Formula  Symmetry  Method  Result
Ga₄BiSb₂Te  I4̄2m  r2SCAN+rVV10  average Bader volume of Ga 22.2 Å³; average Bader volume of Bi 39.5 Å³; average Bader volume of Sb 38.1 Å³; average Bader volume of Te 40.8 Å³
CaScAg₆  C2/m  DFT-r2SCAN  calcium 3d density of states at the Fermi energy per eV per calcium atom 0.50; scandium 3d density of states at the Fermi energy per eV per scandium atom 1.09; silver 4d density of states at the Fermi energy per eV per silver atom 0.038
Sc3Ag8  C2/m  DFT-r2SCAN  Ag–Ag nearest-neighbor distance 2.88 Å; distance between the nearest scandium and silver atoms 2.91 Å
CoMn₂S₄  C2/m  DFT-r2SCAN  magnetic moment per atom 0.71 μB per atom